Computed values

Si₂H₆ on an otherwise clean Pt(111) surface (coverage 0.94 per nm², reacted: split into 2 × SiH (on Pt) and 4 × H (on Pt), 4 Si-H and 1 Si-Si bonds opened) was studied in RPBE, where its shortest Si(adsorbate)-Pt(surface) bond length equals 2.28 Å.
SiF₂ adsorbed at the (011) face of PtSi with Si termination (axis convention b < a < c) was studied in rev-vdW-DF2, where its shortest adsorbate-to-substrate Si–Pt bond distance equals 2.44 Å, its shortest Si_ads–Si_surf distance equals 2.45 Å and its F–Si bond length in the adsorbate equals 1.61 Å.